Calculated properties

Within HSE06 ΔSCF on r²SCAN+rVV10 geometries, a C atom (in C8H25HfN4; bonded to 3 H and N; one of 8 alike) of reacted Hf(NMe2)4 (turned into C8H25HfN4 (with H from the slab, on In and O)) on bixbyite-phase In₂O₃(111) after hydroxylation, with 3.4 OH/nm² in bridging positions (adsorbed at a surface density of 0.56 × 10¹⁴ per cm²) (remark: not checked against measurements; other products may be lower) is found to have a C 1s core-level shift (CLS) vs. C bonded to 3 H and N in gas-phase TDMAH, averaged over 8 such atoms of -1.13 eV.

Within r²SCAN ΔSCF on r²SCAN+rVV10 geometries, a C atom (in a molecule with no bond to the surface; bonded to H and 2 C; one of 4 alike) of intact adsorbed benzotriazole on non-crystalline SiO₂ carrying 4.1 OH per nm² of surface (adsorbed at a surface density of 0.69 × 10¹⁴ per cm²) (remark: not checked against measurements; one small patch, and a learned potential made the glass; the surface is metastable, as it has a lower form) is found to have a core-level C 1s binding-energy shift (relative to C bonded to H and 2 C in gaseous benzotriazole, a mean over 4 such atoms) of -0.56 eV, an initial-state part of the C 1s shift (relative to C bonded to H and 2 C in gaseous benzotriazole, a mean over 4 such atoms) of 0.24 eV and a final-state (screening) part of the C 1s shift (relative to C bonded to H and 2 C in gaseous benzotriazole, a mean over 4 such atoms) of -0.80 eV.

A C atom (bonded to 3 H and C; one of 2 alike) of intact adsorbed HNEt2 on clean Ir(111) surface (adsorbed at a surface density of 0.98 × 10¹⁴ per cm²) was studied in r²SCAN ΔSCF on r²SCAN+rVV10 geometries (remark: not checked against measurements), where its core-level C 1s binding-energy shift (relative to C bonded to 3 H and C in gaseous HNEt2, after adding the adsorbate-free surface's work function) equals -0.52 eV, its initial-state part of the C 1s shift (relative to C bonded to 3 H and C in gaseous HNEt2, after adding the adsorbate-free surface's work function) equals 1.70 eV and its final-state (screening) part of the C 1s shift (relative to C bonded to 3 H and C in gaseous HNEt2, after adding the adsorbate-free surface's work function) equals -2.22 eV.

Within PBEsol ΔSCF on r²SCAN+rVV10 geometries, a C atom (bonded to 3 H and In; one of 2 alike) of intact adsorbed InMe3 on fluorinated monoclinic HfO₂(-111) with a surface F density of 18.3 × 10¹⁴ cm⁻² (adsorbed at a surface density of 0.76 × 10¹⁴ per cm²) (remark: not checked against measurements; the surface is metastable, as it has a lower form; partly dissociated, with a bond stretched by over 18%; at best metastable, as a reacted form is lower; a bond of the surface opens) is found to have a C 1s XPS chemical shift vs. gas-phase In(CH3)3 (C bonded to 3 H and In) of 1.05 eV.

Within HSE06 ΔSCF on r²SCAN+rVV10 geometries, a C atom (in C8H20N2OTa; bonded to 2 H, N and C; C-N 1.46 Å, C-C 1.52 Å) of the adsorbed product of the step O-Ta(NtBu)(NEt2)2* + H2O → O-Ta(NtBu)(NEt2)(OH)* + HNEt2 (earlier: Ta(NtBu)(NEt2)3 binds at O-H and loses NEt2 as HNEt2) on non-crystalline Ta₂O₅ carrying 4.7 OH per nm² of surface (adsorbed at a surface density of 0.79 × 10¹⁴ per cm²) (remark: not checked against measurements; one small patch, and a learned potential made the glass; the surface is metastable, as it has a lower form; the product may have lower forms) is found to have a core-level C 1s binding-energy shift (relative to C bonded to 2 H, N and C in gaseous Ta(NtBu)(NEt2)3, a mean over 6 such atoms) of -0.72 eV.

A C atom (in C4H10AlO; bonded to H, O and 2 C) of the adsorbed product of the step O-H* + AlMe2(OiPr) → O-AlMe(OiPr)* + CH4 on hydroxylated hexagonal La2O3(0001), with 10.0 OH per nm² (coverage 0.83 per nm²) was studied in HSE06 ΔSCF on r²SCAN+rVV10 geometries (remark: not checked against measurements; one of several forms of this termination; the surface is metastable, as it has a lower form; the product may have lower forms; a little less sure, as it converged slowly), where its carbon 1s core-electron binding energy shift (ΔCEBE) relative to C bonded to H, O and 2 C in gaseous (CH3)2AlOCH(CH3)2 equals -1.51 eV.

A complex of Cl substituting for C and B substituting for Si in 4H-CSi (4H polytype, charge +2, on the Si site with 4 C at 1.88 to 1.89 Å and the C site with 4 Si at 1.88 to 1.90 Å, atom: C with 1 B at 1.64 Å and 3 Si at 1.90 to 1.93 Å, 1.6 Å from the defect) was studied in HSE06 ΔSCF on r²SCAN geometries (remark: such values missed their lab check), where its C 1s binding energy shift with respect to the corresponding site in the pristine bulk equals 0.86 eV and its C 1s BE shift referenced to the mean over C sites in the pristine host equals 0.83 eV.

Within RPBE ΔSCF on r²SCAN+rVV10 geometries, a C atom (bonded to H and 2 C, and to Ru of the surface; one of 4 alike) of intact adsorbed RuCp2 on bare Ru(0001) (coverage 0.99 per nm²) (remark: not checked against measurements; partly dissociated, with a bond stretched by over 18%) is found to have a C 1s core-level shift relative to C bonded to H, 2 C and Ru in gas-phase RuCp2 (adsorbate-free surface's work function added) of -1.01 eV.